{"compound": "IrRuMoW", "space_group": "Pmmm", "method": "SG4", "density of states within about 0.4 eV of the Fermi level [states/eV per atom]": 0.786}
{"compound": "Ba3CaAu", "space_group": "R-3m", "method": "r²SCAN+SOC", "density of states within about 0.4 eV of the Fermi level [states/eV per atom]": 1.228}
{"compound": "PdBaSb2", "space_group": "P21/m", "system": "neutral V_Pd defect, 32-atom host supercell", "method": "PBEsol", "density of states within about 0.4 eV of the Fermi level [states/eV per atom]": 0.399}
{"compound": "AlGa3Au4La2", "space_group": "C222", "method": "HSE06", "density of states within about 0.4 eV of the Fermi level [states/eV per atom]": 0.406}
{"compound": "W3MoSi2C6", "space_group": "P3m1", "method": "r²SCAN+SOC", "density of states within about 0.4 eV of the Fermi level [states/eV per atom]": 0.456}
{"compound": "Zn2Fe2OTe3", "space_group": "P2221", "system": "neutral V_Fe defect, 32-atom host supercell", "method": "r²SCAN", "remark": "doubtful: it relaxed to a cell whose proportions differ from the given one's by over 8%", "density of states within about 0.4 eV of the Fermi level [states/eV per atom]": 0.329, "spin polarisation near the Fermi level [%]": -3.76, "net spin moment of the cell [μB]": 3.557, "largest spin moment on one atom [μB]": 3.347}
{"compound": "PtHfSe2Te2", "space_group": "P-3m1", "system": "neutral V_Hf defect, 24-atom host supercell", "method": "rVV10", "density of states within about 0.4 eV of the Fermi level [states/eV per atom]": 0.422}
{"compound": "ScSbSeTe2", "space_group": "C2/m", "system": "neutral Te_Se defect (next to 6 Sb), 30-atom host supercell", "method": "r²SCAN+D3(BJ)", "density of states within about 0.4 eV of the Fermi level [states/eV per atom]": 0.193}